{"compound": "monoclinic Ca2BN", "space_group": "C2/m", "method": "r2SCAN+rVV10", "elastic constant (C11) [GPa]": 57.1, "elastic constant (C12) [GPa]": 16.2, "elastic constant (C13) [GPa]": 23.5, "elastic constant (C22) [GPa]": 98.0, "elastic constant (C23) [GPa]": 15.0, "elastic constant (C33) [GPa]": 178}